Computed values

Formula & Symmetry & System & Functional & Remark & Result \\
\hline
gaseous IrO⁺ & - & quintet, cation of: iridium monoxide & r²SCAN-D4//ωB97X-D3(BJ) & the singlet is spin-contaminated, so the true gap may differ much & electronic energy of the singlet relative to the quintet 0.61 eV \\
IrO2 & P4_2/mnm & - & RPBE & not checked against measurements & ballistic conductance per area (across the (001) plane) 0.509 ×10¹⁵ S/m²; ballistic conductance per area (across the (100) plane) 0.667 ×10¹⁵ S/m²; ballistic conductance per area (across the (110) plane) 0.631 ×10¹⁵ S/m²; ballistic conductance per area (across the (101) plane) 0.562 ×10¹⁵ S/m²; ballistic conductance per area (across the (111) plane) 0.590 ×10¹⁵ S/m²; ballistic conductance per area (mean over all planes) 0.609 ×10¹⁵ S/m² \\
two-atom system of uncharged N and Y in free space & - & head-on approach along the lowest potential curve found, at the stated c.m. energy & scalar-relativistic PBE0 & not checked against measurements & distance of closest approach (at 1 eV) 1.358 Å; distance of closest approach (at 3 eV) 1.308 Å; distance of closest approach (at 10 eV) 1.194 Å; distance of closest approach (at 30 eV) 1.036 Å; distance of closest approach (at 100 eV) 0.830 Å; distance of closest approach (at 300 eV) 0.625 Å \\
Al (single atom) / free-standing pristine 1L InSe & - & - & RPBE on r²SCAN+rVV10 geometries & not checked against measurements & barrier to pass through the sheet from where it lands 0.96 eV \\
W(110) (clean surface) & - & reaction Hf(OtBu)4 → Hf(OtBu)3* + OtBu* (Hf(OtBu)4 = tetrakis(tert-butoxo)hafnium) at a full inhibitor layer of butanethiol (bound by BuSH → C4H9* + S* + ½ H2; 2.7 per nm²), simulation cell cross-section 1.48 nm² & r²SCAN+rVV10 & the inhibitors move aside, over an unknown barrier & reacting Hf-O distance at the transition state 2.81 Å; reacting O-W distance at the transition state 2.29 Å \\
an isolated pair of neutral C and Zn atoms & - & lowest electronic state found, classical scattering by the repulsive part of the potential, C striking Zn at rest, by laboratory energy & scalar-relativistic r²SCAN & not checked against measurements & nuclear stopping cross section (at 118 eV) 62.9 eV Å²; nuclear stopping cross section (at 355 eV) 104 eV Å²; nuclear stopping cross section (at 1184 eV) 165 eV Å²; nuclear stopping cross section (at 3551 eV) 205 eV Å² \\
bilayer of α-In2Se3-type In2S3 (fourfold side down) with its upper layer shifted 7/12 of the cell's long diagonal from AbBcA AcCbA stacking & - & sites lettered from the bottom, anions in capitals, AbBcA BaAcB is at 1/3 & r²SCAN+rVV10 & not checked against measurements; rough, as the gap is nearly or fully closed; a layer's own planes slip at some shifts, so it may keep its form only by symmetry & energy relative to AbBcA BaAcB stacking 11.82 meV per unit cell; interlayer spacing between the facing atomic planes 3.068 Å; electrostatic potential step (vacuum above minus below) -3164.5 mV \\
Si & - & Mn_i diffusion, path: the lowest for long-range travel, charge +1 & r2SCAN meta-GGA & this method missed its lab check & migration barrier at a hydrostatic volume change of -1.5% 0.673 eV; migration barrier at a hydrostatic volume change of +1.5% 0.553 eV; migration barrier at -2% biaxial strain in the (001) plane in the most favourable orientation 0.700 eV; migration barrier at +2% biaxial strain in the (001) plane in the most favourable orientation 0.519 eV; migration barrier at -1% strain under uniaxial stress along [110] in the most favourable orientation 0.617 eV; migration barrier at +1% strain under uniaxial stress along [110] in the most favourable orientation 0.571 eV \\
C & Fd-3m & substitutional oxygen (O_C), charge state -1, 1 unpaired electron, free-carrier scattering neglected, defect concentration 1 × 10²⁰ cm⁻³, T = 300 K, RTA & PBEsol (partly with r²SCAN force constants) + T-matrix and Boltzmann transport & the same calculation in r2SCAN missed its lab check on dopants that give free carriers; leaves out scattering by the defect's spin or reorientation; rough, as its spin state depends on the k-points & phonon frequency (below which 50% of the heat is carried) 5.3 THz; phonon mean free path (below which 50% of the heat is carried) 1900 nm \\
gas-phase dissociative electron attachment e⁻ + BMe2(NHtBu) → BMe2 + NHtBu⁻ & - & - & PBE0-D3(BJ)//ωB97X-D3(BJ) & not checked against measurements & thermochemical threshold energy at 0 K 4.72 eV \\
hydroxylated monoclinic ZrO2(-111), with 4.5 bridging OH per nm² & - & reaction OH* + MeSO3H → O3SMe* + H2O (surface group's replacement), 1.33 nm² cell & HSE06-D3(BJ)//r²SCAN+rVV10 & not checked against measurements; no saddle was found; the barrier from the intact adsorbed state is unknown; the product isn't quite the equation's & overall barrier (largest rise from any state to a later one, desorption included) 0.32 eV \\
α-quartz SiO2(0001) with 9.7 geminal silanols per nm² & - & etch step (*O)2Si(OH)2 + HCl(g) → (*O)2SiCl(OH) + H2O(g) (HCl replacing OH), 1.44 nm² cell & r²SCAN+rVV10 & - & length of the new Si-Cl bond in the product 2.05 Å \\
Rh-substituted (Al site) asymmetric 52.2° Σ75 (3 -4 0)/(2 -11 10) boundary in RhAl (CsCl type) & - & lowest-energy of the configurations sampled, 3.01 antisite atoms nm⁻² & PBEsol + Landauer transport & the same calculation in r2SCAN missed its lab check on pure metals' clean boundaries; includes any change in the boundary's own structure & specific resistance added to the clean boundary's -0.32 fΩ m² \\
gas-phase reaction Zr(MeCp)(OtBu)3 → Zr(MeCp)(OtBu)2 + OtBu & - & - & r²SCAN-D4//PBE0-D3(BJ) & not checked against measurements & bond dissociation enthalpy at 298 K 432.8 kJ/mol \\
the aqueous equilibrium [Mn(OH)(H2O)5]⁺ ⇌ [Mn(OH)2(H2O)3] + H2O + H⁺ & - & - & ωB97M-V/SMD//B3LYP-D4 with no outer waters and a literature proton hydration energy & this method missed its lab check; the method's mean absolute error on like measurements is 4.1 log units & pKa at 25 °C 10.5; standard Gibbs energy of reaction at 25 °C 60.0 kJ/mol \\
Al0.67Sc0.33N with 16.7% cation-site B doping in the layered-hexagonal (h-BN-type) phase, layers held planar & - & stress-free, Al24Sc16B8N48 SQS supercell, one configuration & DFT (PBEsol) & not checked against measurements & energy relative to the wurtzite phase 165.3 meV per formula unit \\
gaseous Mg(OAc)2⁻ & - & doublet, anion of: bis(acetato)magnesium & ωB97X-D3(BJ) & the ion is at best metastable & Hirshfeld charge on the Mg atom 0.05 e; Hirshfeld charge on each acetato ligand -0.53 e; Hirshfeld spin population on the Mg atom 0.84; Hirshfeld spin population on each acetato ligand 0.08 \\
polar orthorhombic HfO2 doped with 6.25% Al (cation-site basis) with both compensating (1.56%) and uncompensated (3.12%) vacancies on the O sites & - & zero external stress, one Hf30Al2O61 SQS supercell, one domain, index 1 for the long axis and 3 for the polar axis, pointing along P relative to fluorite & r²SCAN+rVV10 & not checked against measurements & piezoelectric constant e33 -1.15 C/m²; piezoelectric constant e31 -1.07 C/m²; piezoelectric constant e32 -1.08 C/m²; piezoelectric constant e15 -0.15 C/m²; piezoelectric constant e24 0.83 C/m² \\
insertion reaction TaF5 + SiH2 → Ta(SiH2F)F4 in the gas phase & - & - & ωB97X-D3(BJ) & - & reaction entropy at 298 K and 1 bar -136.5 J/(mol K); zero-point contribution to the reaction enthalpy 16.0 kJ/mol \\
a-InGaZnO4 (cooling rate 270 K/ps) & - & Ga atom (bonded to 4 O at 1.81 to 1.87 Å), pristine structure from quench run 1 & LAK on r²SCAN geometries & such values missed their lab check; a learned potential made the glass & quadrupole coupling C_Q of ⁷¹Ga -8.0 MHz \\
OSG network (SiCOH) of composition Si32C16O48H32 whose bridging units are 25% CH2 & - & one H2O molecule, at the bottleneck of one simulation cell, centered 1.75 Å from the nearest atom of the unperturbed glass, shortest guest–host contact H···O 1.89 Å & r²SCAN+rVV10 & the glass is a bond-switching model & length of the hop over the barrier 3.2 Å; largest net move of an atom of the glass in the hop over the barrier 0.2 Å; barrier of that single hop from its shallower side (at coarser settings) 0.22 eV; barrier of that single hop from its deeper side (at coarser settings) 0.25 eV \\
amorphous-phase Si3N4 & - & one Ar atom & r²SCAN on r²SCAN+rVV10 geometries & not checked against measurements; a learned potential made the glass; in some cells a lower path may be missing, or the gas only turns or shifts at the saddle, or counted from a lower form of the glass & barrier to permeation (highest point of the easiest path through the glass, relative to the free gas, median over 5 cells) 7.55 eV; barrier to diffusion (highest point of the easiest path through the glass, relative to the lowest site, median over 5 cells) 6.10 eV \\
hexagonal BN & - & chromium in an interstitial position (Cr_i) & DD-RSH-CAM & a lower state may be missing; this method missed its lab check on levels & zero phonon line (electron capture at charge +2) 4.37 eV; relaxation energy (electron capture at charge +2) 0.73 eV; mean phonon energy (electron capture at charge +2) 101 meV; classical barrier to nonradiative capture (electron capture at charge +2) 4.55 eV; emission peak if radiative (electron capture at charge +2) 3.64 eV; emission width at 300 K (electron capture at charge +2) 0.65 eV \\
NiAl & Pm-3m & molybdenum substituting for nickel (Mo_Ni), rich conditions defined by equilibrium with the elemental solids or by vacancy formation energies falling to zero, other intermetallic or compound phases disregarded & PBEsol on r²SCAN geometries & not checked against measurements & solution energy (Ni-rich, Mo from bulk Mo) 1.99 eV; solution energy (Al-rich, Mo from bulk Mo) 0.87 eV \\